Computed values

A (001) slab of Sc₅TiIn₆ (Immm, No. 71) (19.9 Å film) was studied in HSE, where its vacuum work function equals 3.86 eV.

Within r2SCAN+SOC, the (10-10) surface of Ca3Au2AgIn3 (P-62m) (6.8 Å film) is found to have a vacuum work function of 3.05 eV.

The (0001) surface of RbMo3Se3 (P63/m) (6.7 Å film) was studied in r2SCAN+D3(BJ)-ATM, where its vacuum work function equals 4.16 eV.

A (110) slab of Ru₄NiAl₅ (P4/mmm, No. 123) (8.4 Å film) was studied in BEEF-vdW, where its vacuum work function equals 4.99 eV.

A (001) slab of Sr₂IrN₂ (I4/mmm, No. 139) (18.6 Å film) was studied in HSE, where its vacuum work function equals 1.35 eV.

Within r²SCAN, a (11-20) slab of Sc₄IrCoNi₂ (R-3m, No. 166) (6.6 Å film) is found to have a vacuum work function of 3.83 eV.

Within HSE, the (101) surface of BaRh2Ge2 (I4/mmm) (7.9 Å film) is found to have a vacuum work function of 3.81 eV.

A thin (100)-oriented layer of SrMgAg₅ (about 7 Å thick) was studied in MVS, where its vacuum work function equals 3.85 eV.

The (101) surface of Sc3CuAl2 (P4/mmm) (12.3 Å film) was studied in vdW-DF3-opt2, where its vacuum work function equals 3.74 eV.

Within HSE, a (001) slab of BaPtAl₂ (Cmcm, No. 63) (14.6 Å film) is found to have a vacuum work function of 3.34 eV.

A (001) slab of TiAl (I4₁/amd, No. 141) (6.6 Å film) was studied in r²SCAN, where its vacuum work function equals 4.18 eV.

Within HSE03, a (111) slab of Ba₂Sr₆Au (Fm-3m, No. 225) (7.0 Å film) is found to have a vacuum work function of 2.54 eV.